{"compound": "(101) tetragonal Co3Fe13 surface", "space_group": "P4/mmm, tetragonal", "method": "r2SCAN meta-GGA", "E_surf [J m-2]": 2.61}
{"compound": "Sb(BF4)F4", "space_group": "P21/c", "method": "r2SCAN meta-GGA", "crystal density [g/cm^3]": 3.17, "energy above the lowest-energy combination of other phases [meV per atom]": 26, "cohesive energy [eV per atom]": 4.19}
{"compound": "monoclinic Ca3In3Ni2", "space_group": "C2/m, monoclinic", "method": "r2SCAN meta-GGA", "E_form [eV per atom]": -0.41}
{"compound": "SrCa7Ta12O38", "space_group": "R3", "method": "r2SCANh", "computed E_gap [eV]": 4.20}
{"compound": "B2 TiZn", "space_group": "Pm-3m", "method": "r2SCAN meta-GGA", "shear modulus of elasticity [GPa]": 60, "Young's modulus [GPa]": 155}
{"compound": "(2-1-11) trigonal OZr2 surface", "space_group": "P-31m, trigonal", "method": "r2SCAN meta-GGA", "E_surf [J m-2]": 1.84}
{"compound": "monoclinic N5OZr6", "space_group": "C2/m, monoclinic", "method": "r2SCAN meta-GGA", "elongation of the Wulff polyhedron": 1, "flatness of the Wulff construction": 1.011, "Wulff-averaged surface energy [J m-2]": 1.57, "energy of formation of a 5 nm nanocrystal [eV per atom]": -1.888, "sphericity (Wulff construction)": 0.84}
{"compound": "cubic Ge2In2O7", "method": "HSE06 hybrid DFT", "computed direct gap Eg^dir [eV]": 3.17, "computed band gap in the presence of spin-orbit coupling [eV]": 3.15, "crystal density [g/cm^3]": 7.05, "energy above the lowest-energy combination of other phases [meV per atom]": 30, "experimental value": "Ge2In2O7 (C2/m): band gap 4.43 eV"}